First-principles data

Formula, System, Theory, Remark, Result
elementary step Al(CH3)3Cl* + * → Al(CH3)3* + Cl* on Rh(100), -, rev-vdW-DF2, this method missed its lab check; further bonds break past the saddle, activation energy from the adsorbed reactant 0.33 eV
"surface reaction CH3NH2(a) → CH3(a) + NH2(a) on (Sc,Si)-terminated ScSi(010) in the c < a < b axis convention", -, optB88-vdW//rev-vdW-DF2, the same calculation in rev-vdW-DF2 missed its lab check, activation energy from the adsorbed reactant 1.33 eV; energy of the activated complex relative to the reactant in the gas phase 0.12 eV
dissociation of adsorbed Al(N(CH3)2)F2 into adsorbed AlF2 and adsorbed N(CH3)2 on Al/Ru-terminated RuAl(110), -, RPBE//rev-vdW-DF2, -, activation energy from the adsorbed reactant 0.71 eV; energy of the activated complex relative to the reactant in the gas phase -0.39 eV
the reaction CH3CH2OH* → CH3CH2O* + H* on Ru(0001) precovered with 2.9 tmm per nm², "1.02 nm² cell, tmm: trimethylenemethane", r²SCAN+rVV10//rev-vdW-DF2, the same calculation in rev-vdW-DF2 missed its lab check on clean surfaces' barriers, activation energy from the adsorbed reactant 0.64 eV; transition-state energy relative to the separately adsorbed products 1.29 eV; energy of the activated complex relative to the reactant in the gas phase 0.27 eV
SiCl3CH3(a) → CH3(a) + SiCl3(a) on the cobalt (0001) surface, -, RPBE//rev-vdW-DF2, "the path may rise further; only an estimate, as no saddle converged; further bonds break past the saddle; the reactant is unbound in this method, so this means little", activation energy from the adsorbed reactant 1.79 eV
reaction Ni(CH2CHCH2)(Cp)* → Ni(Cp)* + CH2CHCH2* on Al-terminated NiAl(100), -, RPBE//rev-vdW-DF2, "the saddle has no imaginary mode on a rigid slab; the barrier may be too low, as DFT didn't follow the whole path", activation energy from the adsorbed reactant 0.19 eV; energy of the activated complex relative to the reactant in the gas phase -1.73 eV
the reaction SiH2I2* → SiHI2* + H* on Si-terminated MnP-type RhSi(011) (axes b < a < c) precovered with 10.1 F per nm², 1.58 nm² cell, RPBE//rev-vdW-DF2, "the surface itself rearranges; the layer rearranges into a lower form than its reference; the layer has a lower arrangement that the search missed; the barrier may be too high, as the path starts above the reactants' lowest state; counts from the reactant's rearranged layer; the top may be too high, as its layer is in a higher form than the reactant's; may include a further rebuilding of the surface", activation energy from the adsorbed reactant 2.60 eV
reaction MoH2Cp2* → MoH2(cyclo[CCHCHCHCH])(Cp)* + H* on Si-terminated tetragonal MoSi2(112) precovered with 7.3 H per nm², 1.65 nm² cell, optB88-vdW//rev-vdW-DF2, the same calculation in rev-vdW-DF2 missed its lab check on clean surfaces' barriers; the surface itself rearranges, activation energy from the adsorbed reactant 1.27 eV